[DFT-LDA] PdCo3Ge4 (space group Pm): density of states within about 0.2 eV of the Fermi level = 0.467 states/eV per atom
[r2SCAN meta-GGA] Y₃ScCu₄ (space group Im3̄m), (001) biaxial strain, ε = -3%: density of states within about 0.2 eV of the Fermi level = 0.564 states/eV per atom, mean in-plane stress, positive in tension = -3.706 GPa
[r2SCAN meta-GGA] ScZrRu₃Ni₃ (space group P4̄m2), P = 5 GPa: density of states within about 0.2 eV of the Fermi level = 0.900 states/eV per atom
[WC] NiCu₅Al₂ (space group R3̄m), -3% biaxial strain parallel to (112̄0), zero out-of-plane strain: density of states within about 0.2 eV of the Fermi level = 0.297 states/eV per atom, energy relative to the unstrained cell = 29.01 meV/atom, mean in-plane stress, positive in tension = -14.01 GPa
[revPBE+D3(BJ)] InPbO2 (space group P4/mmm): density of states within about 0.2 eV of the Fermi level = 0.301 states/eV per atom, mean Fermi velocity = 5.018 10⁵ m/s
[DFT (PBE)] Gd₃SnC (space group Pm3̄m) (remark: doubtful): density of states within about 0.2 eV of the Fermi level = 0.541 states/eV per atom, spin polarisation near the Fermi level = -11.54 %
[DFT (PBE)] ZnGeN₂ (space group P6̄m2): density of states within about 0.2 eV of the Fermi level = 0.214 states/eV per atom, mean Fermi velocity = 3.169 10⁵ m/s
[DFT (PBEsol)] tetragonal Mo₂N: density of states within about 0.2 eV of the Fermi level = 0.693 states/eV per atom